{"compound": "Sn2S3Te", "space_group": "P3m1", "method": "PBE+D3(BJ)", "volume [Å³ per atom]": 23.5}
{"compound": "Ba2ZrSnO6", "space_group": "P4/mmm", "method": "CHGNet 0.3.0 (machine-learned potential)", "volume [Å³ per atom]": 15.1}